Simulation summary

[DFT-PBEsol] PtAg3 (No. 221): cell parameter a = 4.008 Å
[DFT-PBEsol] SiGe (No. 160), gallium substitutional on silicon (site 1 of 5), 6.67% Ga: cell parameter a = 3.932 Å, cell length c = 47.80 Å, ⟨d⟩ from the doped site to its 4 NNs = 2.412 Å, volumetric strain based on volume per atom = 0.355 %
[DFT-PBE] KScSTe (R3m): cell parameter a = 4.048 Å, cell length c = 23.40 Å, ρ_calc = 3.656 g/cm³, average nearest-neighbour interatomic distance = 2.866 Å, closest atom–atom distance = 2.667 Å
[DFT-PBE] CoNi4Si10 (No. 71), copper substitutional on nickel (site 1 of 2), 25% Cu: cell parameter a = 3.854 Å, lattice parameter b = 5.492 Å, cell length c = 19.24 Å, ⟨d⟩ from the doped site to its 8 NNs = 2.409 Å, volumetric strain based on volume per atom = 2.508 %